First-principles data

formula & symmetry & theory & shear modulus [GPa] & Young's modulus [GPa] \\
\hline
Bi2O2(SO3) & Pc & r2SCAN+rVV10 & 19 & 48 \\
Pr12Ni6Ge & Im-3 & DFT-r2SCAN & 12 & 34 \\
SrMg2Ag4 & I4/mmm & DFT-PBEsol & 23 & 62 \\
2H-NbSe2 & - & r2SCAN+rVV10 & 27 & 68 \\